Computed values

r²SCAN with HSE06 band edges predicts that crystalline Ti3Cd on top of ZrO2 (remark: a learned potential made the glass; doubtful) has a p-type barrier height of 4.19 eV.